Relaxed structures from a DFT study of the aqueous cleavage of the Si-O bond of Si(CH3)2(OH)-OSi(OH)3 (a cluster model of a low-k organosilicate) by H2PO4⁻; 3 further explicit waters

They can include metastable forms and fragments. Learned potentials proposed many of the starting structures.

The reactants' complex (2 C, 18 H, 12 O, 1 P and 2 Si atoms, charge -1, singlet), relaxed in B3LYP-D4 in a continuum of water:
35
pbc="F F F"
C -2.591 0.362 0.386
Si -1.902 -1.334 0.109
C -3.146 -2.697 0.273
O -0.679 -1.523 1.225
O -1.237 -1.457 -1.4
Si -0.264 -0.805 -2.527
O 1.249 -1.415 -2.417
O -0.911 -1.253 -3.964
O -0.251 0.825 -2.425
O 1.203 1.597 -0.359
P 2.004 0.651 0.512
O 1.159 0.291 1.819
O 2.478 -0.609 -0.172
O 3.268 1.386 1.121
O 1.494 -3.001 0.723
O 0.287 3.813 0.867
O 2.708 3.755 2.115
H -3.38 0.587 -0.349
H -1.8 1.123 0.289
H -3.027 0.444 1.395
H -3.948 -2.585 -0.474
H -2.672 -3.68 0.124
H -3.605 -2.685 1.275
H 0.014 -2.217 1.051
H 1.771 -1.127 -1.62
H -0.455 -0.982 -4.773
H 0.289 1.186 -1.666
H 0.394 -0.33 1.633
H 3.076 2.293 1.525
H 1.431 -3.579 -0.052
H 1.935 -2.178 0.394
H 0.556 3.009 0.35
H 0.173 4.515 0.209
H 2.576 3.722 3.075
H 1.804 3.898 1.73

The products' complex (2 C, 18 H, 12 O, 1 P and 2 Si atoms, charge -1, singlet), relaxed in B3LYP-D4 in a continuum of water:
35
pbc="F F F"
C -2.138 0.271 0.754
Si -1.389 1.253 -0.622
C -1.773 3.058 -0.594
O -1.839 0.658 -2.104
O 1.119 -3.163 3.854
Si 1.104 -2.026 2.673
O 0.181 -2.588 1.444
O 2.633 -1.735 2.158
O 0.466 -0.699 3.381
O 0.284 1.138 -0.514
P 1.409 0.043 -0.757
O 0.773 -1.326 -0.838
O 2.059 0.448 -2.148
O 2.468 0.21 0.302
O 0.216 0.984 -3.964
O -1.428 -1.998 -2.229
O 1.569 1.607 2.48
H -1.88 -0.795 0.667
H -3.236 0.367 0.743
H -1.769 0.633 1.727
H -2.861 3.222 -0.65
H -1.3 3.572 -1.446
H -1.402 3.517 0.336
H -1.822 -0.332 -2.207
H 0.344 -2.153 0.563
H 2.696 -1.049 1.441
H 0.843 0.181 3.115
H 1.234 -4.089 3.593
H 1.393 0.607 -2.887
H 0.115 0.302 -4.645
H -0.597 0.916 -3.409
H -1.202 -2.287 -3.126
H -0.559 -1.844 -1.776
H 1.967 1.214 1.665
H 2.322 1.884 3.023

An intermediate (2 C, 18 H, 12 O, 1 P and 2 Si atoms, charge -1, singlet), relaxed in B3LYP-D4 in a continuum of water:
35
pbc="F F F"
C 3.258 0.298 0.031
Si 1.417 0.088 0.278
C 0.682 -1.261 1.352
O 0.343 1.387 -0.306
O 1.143 -0.689 -1.275
Si 0.353 -1.787 -2.115
O -1.013 -2.363 -1.425
O 1.208 -3.167 -2.388
O 0.003 -1.025 -3.552
O 1.248 3.214 3.39
P 0.579 2.093 2.659
O 1.562 1.242 1.818
O -0.016 1.127 3.825
O -0.598 2.478 1.745
O -2.661 0.721 1.666
O -1.278 1.186 -2.306
O -2.835 -0.445 -0.759
H 3.671 -0.488 -0.618
H 3.448 1.27 -0.456
H 3.8 0.302 0.988
H 0.775 -2.255 0.892
H 1.152 -1.282 2.345
H -0.394 -1.064 1.501
H -0.134 1.94 0.429
H -1.695 -1.705 -1.142
H 2.102 -3.078 -2.748
H -0.478 -1.531 -4.224
H -1.99 0.667 -1.857
H -0.533 0.379 3.48
H -1.936 1.398 1.713
H -0.252 1.274 -1.128
H -0.897 0.563 -2.96
H -3.467 1.194 1.921
H -2.797 -0.024 0.144
H -3.767 -0.656 -0.917

An intermediate (2 C, 18 H, 12 O, 1 P and 2 Si atoms, charge -1, singlet), relaxed in B3LYP-D4 in a continuum of water:
35
pbc="F F F"
C 0.995 -0.96 -2.667
Si 0.172 -0.001 -1.285
C -1.195 1.246 -1.581
O 1.503 1.211 -1.065
O 0.466 -0.548 0.308
Si 1.153 0.117 1.633
O 2.691 -0.383 1.81
O 0.316 -0.305 2.977
O 0.99 1.754 1.539
O -1.276 -1.395 -1.356
P -2.014 -2.328 -0.407
O -0.938 -2.806 0.686
O -3.116 -1.52 0.406
O -2.671 -3.512 -1.026
O -1.661 2.71 1.718
O -2.425 0.119 2.316
O 3.883 0.063 -0.567
H 1.787 -0.379 -3.162
H 1.456 -1.868 -2.244
H 0.265 -1.288 -3.422
H -0.823 2.276 -1.691
H -1.9 1.222 -0.735
H -1.769 0.977 -2.481
H 1.561 1.857 -1.782
H 3.254 -0.314 0.991
H 0.545 -1.12 3.447
H 1.203 2.023 0.614
H -0.239 -2.108 0.73
H -2.789 -0.854 1.096
H -0.712 2.46 1.66
H -1.9 2.965 0.814
H -1.556 -0.154 2.673
H -2.28 1.062 2.059
H 3.976 -0.726 -1.121
H 3.048 0.507 -0.883
